Computed values

2H-SiC (P63mc); LAK (remark: doubtful: it includes the strain energy of another functional's geometry); energy relative to the R3m structure 3.70 meV/atom